Calculated properties

Si at the symmetric tilt GB in hcp Ru with boundary plane (112̄3) and tilt axis [11̄00], replacing Ru, 1.21 solute atoms per nm²; PBEsol + Landauer transport (remark: the same calculation in r2SCAN missed its lab check on pure metals' clean boundaries; may not be converged); specific resistance added to the clean boundary's: 0.022 fΩ m²; specific resistance: 0.670 fΩ m²; mean electron reflection probability: 53.7 %; Landauer conductance per area: 0.8011 ×10¹⁵ S/m²
B at the Σ7 (321)[-111] symmetric tilt grain boundary in fcc Ir, interstitial, 3.62 solute atoms per nm²; PBEsol + Landauer transport (remark: the same calculation in r2SCAN missed its lab check on pure metals' clean boundaries; may not be converged); specific resistance added to the clean boundary's: -0.112 fΩ m²; specific resistance: 0.611 fΩ m²; mean electron reflection probability: 55.2 %; Landauer conductance per area: 0.9035 ×10¹⁵ S/m²
Mn substituting for Si at the Σ11 (113)[1-10] symmetric tilt grain boundary in fluorite CoSi2, 1.07 solute atoms per nm²; LDA + Landauer transport (remark: the same calculation in r2SCAN missed its lab check on pure metals' clean boundaries; what a magnetic solute adds depends strongly on the functional; may not be converged); specific resistance added to the clean boundary's: -0.29 fΩ m²; specific resistance: 1.57 fΩ m²; mean electron reflection probability: 56.0 %; Landauer conductance per area: 0.3577 ×10¹⁵ S/m²
Cu-doped Σ5 (310)[001] symmetric tilt grain boundary in fcc Rh, replacing Rh, 4.38 solute atoms per nm²; r²SCAN + Landauer transport (remark: this method missed its lab check on pure metals' clean boundaries; may not be converged); specific resistance added to the clean boundary's: 0.066 fΩ m²; specific resistance: 0.591 fΩ m²; mean electron reflection probability: 58.3 %; Landauer conductance per area: 0.9869 ×10¹⁵ S/m²
Cl_Ni at the Σ7 (321)[1̄11] STGB in CsCl-type NiAl, 3.26 solute atoms/nm²; PBEsol + Landauer transport (remark: the same calculation in r2SCAN missed its lab check on pure metals' clean boundaries; the solute changed the boundary's structure; may not be converged); specific resistance added to the clean boundary's: 0.44 fΩ m²; specific resistance: 1.15 fΩ m²; mean electron reflection probability: 54.7 %; Landauer conductance per area: 0.4759 ×10¹⁵ S/m²
Al-doped Σ5 (310)[001] symmetric tilt grain boundary in fcc Cu, replacing Cu, 1.24 solute atoms per nm²; LAK + Landauer transport (remark: the same calculation in r2SCAN missed its lab check on pure metals' clean boundaries; may not be converged); specific resistance added to the clean boundary's: -0.014 fΩ m²; specific resistance: 0.142 fΩ m²; mean electron reflection probability: 14.0 %; Landauer conductance per area: 0.9825 ×10¹⁵ S/m²
interstitial O at the asymmetric 48.9° grain boundary (1 -4 0)/(-10 -2 7) (Σ51) in bcc Mo, site ranked 1 of 121 from the most stable by a learned potential, 0.81 solute atoms per nm²; LAK + Landauer transport (remark: the same calculation in r2SCAN missed its lab check on pure metals' clean boundaries); specific resistance added to the clean boundary's: 0.060 fΩ m²; specific resistance: 1.13 fΩ m²; mean electron reflection probability (incident from the (1 -4 0) grain): 57.8 %; mean electron reflection probability (incident from the (-10 -2 7) grain): 55.8 %; Landauer conductance per area: 0.5045 ×10¹⁵ S/m²
Ti substituting for Ru at the Σ3 (111)[1-10] symmetric tilt grain boundary in CsCl-type RuAl, 6.49 solute atoms per nm²; r²SCAN + Landauer transport (remark: this method missed its lab check on pure metals' clean boundaries; may not be converged); specific resistance added to the clean boundary's: 3.64 fΩ m²; specific resistance: 5.14 fΩ m²; mean electron reflection probability: 87.7 %; Landauer conductance per area: 0.1707 ×10¹⁵ S/m²
B substituting for Si at the (113) twin boundary in C54 TiSi2, 2.79 solute atoms per nm², with a the shortest axis and c the longest; LAK + Landauer transport (remark: the same calculation in r2SCAN missed its lab check on pure metals' clean boundaries; may not be converged); specific resistance added to the clean boundary's: 0.080 fΩ m²; specific resistance: 1.74 fΩ m²; mean electron reflection probability: 51.2 %; Landauer conductance per area: 0.2948 ×10¹⁵ S/m²